First-principles data

With HSE06 + spin-orbit coupling, we obtain for electrons in Sr3Al4O9 [P-1] a Seebeck coefficient at 600 K (doping 1e+18 per cm³) of -474 μV/K, a Seebeck coefficient at 600 K (doping 1e+19 per cm³) of -280 μV/K and a Seebeck coefficient at 600 K (doping 1e+20 per cm³) of -110 μV/K.
Calculations on gamma′-tetracobalt nitride with r2SCAN yield a strongest Raman line efficiency of 0 ×10⁻⁹ per cm per sr and a total Raman efficiency of 0 ×10⁻⁹ per cm per sr.
With r2SCAN+U, we obtain for orthorhombic CdVO3 [Pnma, #62] (300 K) a median speed (heat carriers along the best direction) of 1.9 km/s and a median lifetime (heat carriers along the best direction) of 5.0 ps.
Calculations on monoclinic LaIn3S6 [P2_1/m, #11] with r2SCAN yield a highest phonon frequency of 335 cm-1, a mean phonon frequency of 181 cm-1, a Debye temperature of the mean phonon frequency of 346 K, a widest phonon gap of 0 cm-1, a zero point energy of 33.6 meV/atom and an isochoric specific heat at 298 K of 0.343 J/(g K).